Computed values

r2SCAN run on InGaZnO₄ in a low-density amorphous state at 5.24 g/cm³, Ga atom (neighbours O at 1.89, 1.89, 1.97 and 2.01 Å; H at 1.62 Å; nearest metal Zn at 2.93 Å; 1.62 Å from the defect) at interstitial H (charge -1; as H on metal; nearest metals Ga at 1.6 Å, Zn at 2.4 Å, Zn at 2.4 Å, Zn at 2.8 Å and In at 3.0 Å) (remark: not checked against measurements; a learned potential made the glass; usually not the lowest form at this charge; without the cell's charged background, about 0.2 eV higher per unit of positive charge; with the core hole its sign may differ) finished: initial-state ΔBE(Ga 1s) vs. the Ga mean in the defect-free film = -0.37 eV, defect-induced initial-state shift in the Ga 1s binding energy of the same atom = -0.22 eV